| Formula | Symmetry | Method | Bulk elastic modulus [GPa] |
|---|---|---|---|
| ZrPtS4 | P3m1 | MACE-MPA-0+D3(BJ) (machine-learned potential) | 49 |
| cubic SrHfO3 | Pm-3m | GGA-PBEsol | 176 |